Computed values

With r²SCAN+rVV10, we obtain for Rh(111) on TiO2(101) (rutile structure) a spacing of 1.72 Å.
With r2SCAN, we obtain for LuSn on a HfO2 substrate (remark: a learned potential made the glass; this method failed a lab check: effective work function on HfO₂) an effective work function of 3.29 eV.
With r²SCAN+rVV10 with HSE06 band edges, we obtain for a Pm-3m HfIr3(111)/R-3 MgTiO3(01-12) Schottky contact (remark: this method failed a lab check: a barrier's change between two metals on one substrate) an electron barrier of 1.68 eV and a hole barrier of 3.59 eV.
Calculations on Pnma MgB4(100) on a R-3c GaBO3(10-14) substrate with r²SCAN+rVV10 with HSE06 band edges yield a valence offset (film less substrate) of 5.69 eV and a conduction offset (film less substrate) of 0.0549 eV.